Simulation summary

Al–O bond rupture upon OH⁻ attack on the Al-silicate model compound Al(OH)₂(H₂O)-OSi(OH)₃ in aqueous media, 3 extra explicit H2O, [etchant] = 1 M, hydrolysis pathway by r²SCAN-D4/SMD//B3LYP-D4 (remark: this method missed its lab check; the metal has fewer neighbors than in many solids, so may react far more easily than its film; the metal may hold too few waters; ωB97M-V's barriers on metals are below measured ones; forms with a further bridge, which can be much lower, were left out) → Gibbs energy barrier at 25 °C (largest rise from the reactants or any minimum reached first) 54.0 kJ/mol, log10 of the Eyring rate per bond in s⁻¹ (25 °C, 1 mol/L of etchant) 3.3
Si–O bond cleavage in the silicon oxynitride cluster model Si(NH₂)(OH)₂-OSiH₃ by H₂PO₄⁻ in aqueous solution, 3 extra explicit H2O, [etchant] = 1 M, associative alternative to the lowest pathway found by LC-ωPBE-D3(BJ)/SMD//B3LYP-D4 (remark: this method missed its lab check) → Gibbs energy barrier at 25 °C (largest rise from the reactants or any minimum reached first) 78.2 kJ/mol